Formula; Case; Theory; Remark; Log10 of the rate constant of the reaction from the adsorbed state in s⁻¹ (250 °C)
hydroxyl-covered (-111) face of monoclinic-phase HfO2 with 2.3 singly coordinated and 2.3 bridging OH species per nm²; "reaction [C6H5N]H* + Hf(NMe2)4 → [C6H5N]Hf(NMe2)3* + HNMe2 (Hf(NMe2)4 = tetrakis(dimethylamido)hafnium) at a full inhibitor layer of aniline (bound by aniline + OH* → C6H6N* + H2O; 4.6 per nm²), less one molecule per cell,, 1.31 nm² supercell, gas pressure 10 Pa"; transition-state theory on optB88-vdW//r2SCAN+rVV10; "not checked against measurements; from a constrained structure, not a true saddle; with estimated vibrations"; -33.8